DFT results

| compound | symmetry | functional | result |
|---|---|---|---|
| K2PdAs2 | Cmcm | r²SCAN | density 3.94 g/cm³; energy above competing phases -75 meV/atom; cohesive energy 2.94 eV/atom |
| CaO₂Y₂ | I4/mmm, tetragonal | GGA-PBEsol | density 3.26 g/cm³; energy above competing phases 77 meV/atom; states at Fermi level 0.73 per eV per atom |
| AsNiSc₂ | Amm2, orthorhombic | r2SCAN+rVV10 | density 5.30 g/cm³; energy above competing phases 33 meV/atom; cohesive energy 5.10 eV/atom; states at Fermi level 0.44 per eV per atom |
| Mo₄Ta₃W₂ | P3̄m1, trigonal | r2SCAN+rVV10 | density 14.74 g/cm³; energy above competing phases 32 meV/atom; cohesive energy 7.45 eV/atom; states at Fermi level 0.40 per eV per atom |